First-principles data

## Ir1 Si1 (Pnma, #62), Zr diffusion via vacancies, replacing iridium, paired with an iridium vacancy, b the shortest and c the longest axis
optB86b-vdW on r2SCAN geometries results
remark: not checked against measurements; may not be converged with the cell's size
impurity–vacancy binding energy (positive if attractive): 0.37 eV

## second transition state in the aqueous cleavage of the Ge-O bond of Ge(OH)F2-OSiH3 (a cluster model of SiGe's oxide) by acid hydrolysis with H3O⁺, 3 further explicit waters, etchant at 1 mol/L, associative path; at this point: 2 H transfers
B3LYP-D4/C-PCM results
Ge–O distance to the leaving group: 1.769 Å
imaginary frequency magnitude: 621 cm-1

## NbN (Fm-3m), in biaxial tension in (100), equal strains in the plane, free along its normal
r2SCAN meta-GGA results
remark: in r2SCAN the structure is unstable, or nearly so, even before it's strained
true stress averaged over the two in-plane directions at ε_biax = 12%: 38.9 GPa
true stress averaged over the two in-plane directions at ε_biax = 14%: 39.6 GPa
true stress averaged over the two in-plane directions at ε_biax = 16%: 38.9 GPa
true stress averaged over the two in-plane directions at ε_biax = 18%: 38.0 GPa

## amorphous GeSe2, one CO molecule, at one cell's bottleneck, centred 1.98 Å from the nearest atom of the undisturbed glass, closest contact O to Se 2.93 Å
r2SCAN+rVV10 results
remark: a learned potential made the glass
site-to-site jump distance across the barrier: 6.3 Å
max net atomic shift over the hop (glass atoms only): 0.8 Å
E_m of that single hop from its higher-energy site (coarser settings): 0.18 eV
E_m of that single hop from its lower-energy site (coarser settings): 0.75 eV

## hafnon (HfSiO₄), Ti_{Hf}-Hᵢ complex, charge 0, spin 1/2, about C1 symmetry, nucleus: O with 1 Si at 1.62 Å, 1 Hf at 2.11 Å and 1 Ti at 2.17 Å, 2.17 Å from the atom with the most spin
PBEsol on HSE06 geometries results
isotropic hyperfine parameter a for ¹⁷O: 2.36 MHz
anisotropic ¹⁷O hyperfine coupling constant b (A∥ = a + 2b): -0.77 MHz
net spin within the atom's Voronoi cell: 0.000 electrons

## Cu (Fm-3m), Ti-F pair (Ti on Cu's site and F on Cu's site), 108-site supercell, 1.90 Å apart, on lattice sites 2.53 Å apart, sharing 4 host neighbours
r2SCAN meta-GGA results
shortest F-Cu interatomic distance: 2.37 Å
off-center displacement of F: 0.55 Å

## N₂H₄/Ru(101̄5) with 1.8 acac nm⁻² preadsorbed, 1.69 nm² cell, acac: acetylacetonate
r2SCAN+rVV10//rev-vdW-DF2 results
remark: the same calculation in rev-vdW-DF2 missed its lab check on clean surfaces; the clean surface's cell may differ in width
change in adsorption energy relative to the clean surface (positive = weaker binding): -0.56 eV

## reaction Si(CH3)2(N(C(CH3)(NCH(CH3)2))(CH(CH3)2))* → Si(CH3)(N(C(CH3)(NCH(CH3)2))(CH(CH3)2))* + CH3* on Co(0001)
RPBE//rev-vdW-DF2 results
remark: not checked against measurements
ΔE_rxn (species adsorbed separately): -0.20 eV

## amorphous ternary oxide containing indium and gallium in a mole ratio of 1 to 5, O atom (of those within 4 Å) whose 1s level changes most at interstitial H (charge -1)
r2SCAN ΔSCF results
remark: not checked against measurements; a learned potential made the glass; some sites include a lasting rearrangement of the glass; most sites probably have a lower form
site-to-site variation (1σ) in the O 1s core-level shift across 32 sites: 0.40 eV

## adsorbed cyclo-CH₂CH₂CH₂CH₂CH₂ on the (100) surface of rhodium
rev-vdW-DF2 results
remark: this method missed its lab check
adsorbate binding energy (negative = attractive): -0.66 eV
formation energy ΔE_f with respect to gaseous CH₄ and H₂: 2.79 eV

## CuAu-I ordered In₀.₅Ga₀.₅As, Pd_{Ga} center, ordered alloy, lowest-energy configuration for each charge state
DD-r2SCAN results
remark: the spin is unsure; not checked against measurements
P_min (q = -1, E_F at VBM), lowest principal value of the elastic dipole tensor P_ij (P > 0 for expansion): -6.0 eV
median eigenvalue of P_ij for q = -1 and E_F = E_v (positive = lattice expansion): 1.3 eV
highest elastic dipole principal value for the defect with charge -1, Fermi level at the top of the valence band (expansion positive): 1.3 eV

## Al(CH₃)₃* on Al-terminated RuAl(100) precovered by PF₃* at 1.9 nm⁻², cell cross-section 1.07 nm^2
rev-vdW-DF2 results
remark: this method missed its lab check on clean surfaces; an adsorbed state may be short-lived
adsorbate binding energy (negative = attractive): -1.74 eV
change in adsorption energy relative to the clean surface (positive = weaker binding): -0.25 eV

## silanol-terminated SiO₂(101) in the α-cristobalite structure, α_OH = 4.9 OH/nm² (single silanols only), reaction O-Co(iPr-amd)* + H2 → O-CoH* + HiPr-amd (co-reactant's ligand exchange; following O-H* + Co(iPr-amd)2 → O-Co(iPr-amd)* + HiPr-amd; the grafted Co is bonded to one O and one OH of the surface; iPr-amd = N,N'-diisopropylacetamidinato), periodic surface cell, 1.63 nm²
r2SCAN+rVV10 results
remark: the reference surface isn't in its lowest form; the reference surface relaxed to a lower form
zero-point vibrational energy (ZPVE) correction to the barrier height, measured from the adsorbed state: 0.04 eV
zero-point vibrational energy (ZPVE) correction to the TS energy, relative to the separated reactants: 0.10 eV
zero-point correction to E_ads before reaction: 0.06 eV
change in zero-point energy from the separated reactants to the separated products: 0.20 eV

## amorphous ternary oxide containing indium and gallium in a mole ratio of 1 to 2, O atom (bonded to 3 Ga at 1.81 to 2.04 Å), quenched sample no. 5, free of defects
r2SCAN meta-GGA results
remark: such values missed their lab check; a learned potential made the glass
¹⁷O quadrupole coupling constant (C_Q): 5.61 MHz
electric field gradient asymmetry parameter: 0.63

## reaction MoH2Cp2* → MoHCp2* + H* on Si-terminated tetragonal MoSi2(112) precovered with 3.0 (Cp) per nm², cell cross-section 1.65 nm^2
harmonic transition-state theory on RPBE//rev-vdW-DF2 results
remark: the search may have missed a lower arrangement of the layer; may be too fast, as any rise to the separated fragments isn't counted; the reactant is unbound in this method, so this means little
log10(k_1/s⁻¹), forward step, T = 200 °C: 3.4
log10(k_1/s⁻¹), forward step, T = 300 °C: 5.1
log10(k_1/s⁻¹), forward step, T = 400 °C: 6.3

## cleavage of SiHCl₃* into SiHCl₂* and Cl* on CsCl-structured RuSi(110) with Ru/Si termination and 7.2 preadsorbed Cl per nm², cell cross-section 0.97 nm^2
rev-vdW-DF2 results
remark: this method missed its lab check on clean surfaces' barriers; the surface itself rearranges; the layer rearranges into a higher form than its reference, and a lower one may exist; DFT didn't follow the whole path; it binds differently on the clean surface; the clean surface's value is doubtful
E_TS(covered) − E_TS(clean), both relative to the gas phase: 0.99 eV

## Nb_5 cluster on monolayer WS₂, putative global minimum, unreacted with the surface
r2SCAN+rVV10 results
remark: this method missed its lab check; the intact adatom is only metastable
energy released per atom when isolated adatoms aggregate into the cluster (positive if exothermic): 2.18 eV
detachment energy of one atom to an isolated adatom: 3.03 eV

## near-interfacial N_i defect in an a-Al₂O₃/a-InGa₃Zn₂O₈ stack, 0.7 Å into the amorphous InGa3Zn2O8 from interface 2, bonded to 1 In + 2 O at charge +3, bonded to 1 Ga + 1 O + 2 Zn at charge -1
HISS results
remark: one site in one model; one charge is only metastable; the glass itself may hold the carrier; the same calculation in HSE06 missed its lab check
(0/-1) charge transition level above the VBM of amorphous InGa₃Zn₂O₈: 3.84 eV

## regular aluminum–tin bond near the interface of amorphous Al₂O₃ on SnO(001), 0.7 Å into the SnO from interface 1, total charge +1, reaction: Al-H-Sn → Al-Sn + H on a nearby anion
HSE06+D3(BJ) results
remark: one path at one site in one model; not checked against measurements
forward energy barrier: 0.54 eV
backward barrier: 1.67 eV
reaction energy: -1.13 eV

## the reaction Mo(CH2CHCH2)Cp(CO)2* → Mo(CH2CHCH)Cp(CO)2* + H* on Mo(110) precovered with 9.1 CO per nm², 1.75 nm² cell
rev-vdW-DF2 results
remark: this method missed its lab check on clean surfaces' barriers; any barrier to entering the layer is left out
energy of the activated complex relative to the reactant in the gas phase: -2.49 eV

## monoclinic Ga₂O₃, Auᵢ center, chemical potentials referenced to the elemental phases
HSE06 hybrid DFT results
remark: a lower state may be missing; not checked against measurements
formation energy (charge +3, Fermi level at VBM): -0.20 eV

## gas-phase oxidative addition TaHCp2 + CH4 → TaH2(CH3)Cp2
ωB97X-D3(BJ) results
q_Hirshfeld(Ta) in the product: 0.33 e

## amorphous ternary oxide containing gallium and zinc in a mole ratio of 2 to 1, O atom (of a hydroxyl; neighbours Ga at 1.95 Å (which has 5 O), Zn at 2.10 Å (4 O), Zn at 2.10 Å (5 O); H at 1.000 Å; 1.0 Å from the defect) at interstitial H (charge +1; as a hydroxyl; nearest metals Ga at 2.4 Å, Zn at 2.5 Å, Zn at 2.5 Å, Ga at 2.7 Å and Ga at 2.8 Å), 1 eV broadening, energies calibrated against the measured ZnO peak
r2SCAN with a full core hole results
remark: such values missed their lab check; a learned potential made the glass
O K-edge absorption onset at a cross section of 0.25 Mb: 534.22 eV
intensity-weighted mean energy of the O K-edge absorption (528–548 eV): 539.40 eV
O K-edge absorption peak energy (single peak): 538.5 eV

## 2H-AlN, Cr_{Al} center, charge 0, spin 3/2, about Cs symmetry, nucleus: Al with 4 N at 1.89 to 1.90 Å, 3.13 Å from the atom with the most spin
r2SCAN on HSE06 geometries results
²⁷Al quadrupolar coupling constant: 2.04 MHz
net spin within the atom's Voronoi cell: 0.007 electrons

## Al3Ir (P63/mmc), free-standing 0.77 nm thick (0001) film, 6 atomic layers, both faces Al-terminated and cut 1.32 Å above the next Al/Ir layer
r2SCAN meta-GGA results
remark: this method missed its lab check on elements' work functions; magnetic here, unlike the bulk, perhaps spuriously
work function: 3.76 eV

## SrZrO₃ perovskite (1 Zn_Zr + 1 O vacancy per 8 f.u.), stress-free P1 cell, most stable ordering found, pseudocubic frame with a ≤ b ≤ c
r2SCAN+rVV10 results
remark: not checked against measurements; includes local shifts around the defects
polar displacement parallel to a averaged over zirconium sites: 0.039 Å
average polar shift of Zr in the b direction: 0.013 Å
average c-axis polar displacement of zirconium atoms: 0.005 Å
ionic polarisation using formal charges: 4.8 μC/cm²

## BaTiO₃ (perovskite, 8 f.u. cell, 4 La in place of Ba, 4 Al in place of Ti), Cc (No. 9), one stress-free SQS cell, pseudocubic setting with a ≤ b ≤ c
PBEsol on r2SCAN+rVV10 geometries results
remark: not checked against measurements
mean Born dynamical charge of barium in the a direction: 2.90 e
bb component of the Born effective charge tensor averaged over Ba sites: 2.90 e
mean Ba Born charge Z* parallel to the c axis: 2.91 e
mean Born dynamical charge of lanthanum in the a direction: 4.32 e
bb component of the Born effective charge tensor averaged over La sites: 4.32 e
mean La Born charge Z* parallel to the c axis: 4.34 e

## rhombohedral LaAlO3 (R-3c), Ca on La's site next to interstitial H, charge 0, C1 symmetry, local vibrational mode: the highest of 3, mainly a stretch of O-H
RPBE at r2SCAN's lattice results
remark: rough, as the stretch pulls hard on its neighbours
harmonic frequency: 3174 cm-1

## Ta-site Ga in amorphous Ta₇₅Si₂₅, averaged over the different sites
r2SCAN meta-GGA results
remark: not checked against measurements; a learned potential made the glass; some hops end in hardly any well; only 2 sites gave a value; sites were chosen for an easy hop of the host's atom
ΔE‡ for the hop into a neighboring Ta vacancy: 0.51 eV
activation energy offset from tantalum self-diffusion by vacancy hopping (migration energy difference minus vacancy binding energy): 0.18 eV

## fluorinated monoclinic HfO2(-111), with 18.3 F per nm², reaction Hf(NMe2)2* + F* + Ga(NMe2)3(g) → Hf(NMe2)3* + GaF(NMe2)2(g) at a top Hf atom (originally bonded to 6 F; already out on the surface, 6.3 Å from its lattice site), in a rebuilt form of the surface, 1.31 nm² cell
r2SCAN+rVV10 results
remark: not checked against measurements; includes a rearrangement of the surface; the last uptake includes an O atom's return to its site; the surface has many rebuilt forms, and lower ones may exist; the surface is metastable, as it has a lower form
reaction energy ΔE for taking up the ligand: 0.72 eV

## aqueous Si-O bond scission in Si(CH₃)(OH)₂-OSi(OH)₃ (low-k OSG cluster model) by 2 HF, 3 extra explicit H2O, [preassociated etchant] = 1 M, associative mechanism
LC-ωPBE-D3(BJ)/SMD//B3LYP-D4 results
remark: this method missed its lab check; the change with temperature is unreliable
log10(k_Eyring/s⁻¹) per bond at 80 °C with 1 mol/L pre-associated etchant: 0.8

## rock-salt MgO, Hg_{Mg} center, charge +1, spin 1/2, about D4h symmetry, nucleus: Mg with 6 O at 2.05 to 2.10 Å, 4.26 Å from the atom with the most spin, mean of 4 alike
r2SCAN on HSE06 geometries results
remark: the isotropic part lacks core polarization
²⁵Mg Fermi contact term a_iso: -0.87 MHz
axial component b of the ²⁵Mg hyperfine tensor (A_∥ = A_iso + 2b): -0.47 MHz